At the SCAN level, Zr3SSe3Te2 (P3m1) (ε_biax = -2.4% in the (0001) plane) shows a near-Fermi-level density of states (DOS, window half-width ≈ 0.2 eV) of 0.239 states/eV per atom.
At the vdW-DF-cx level, Ga2B2N3P (P3m1) shows a near-Fermi-level density of states (DOS, window half-width ≈ 0.2 eV) of 0.131 states/eV per atom.
At the HSE06 level, MgCoMn2B (P4/mmm) shows a near-Fermi-level density of states (DOS, window half-width ≈ 0.2 eV) of 0.336 states/eV per atom, a spin polarization around the Fermi energy of -32.30 % and a largest local spin magnetic moment μ_spin of 3.768 μB.
According to r2SCAN, Cu2Ga2Sn (P-3m1) has a near-Fermi-level density of states (DOS, window half-width ≈ 0.2 eV) of 0.323 states/eV per atom.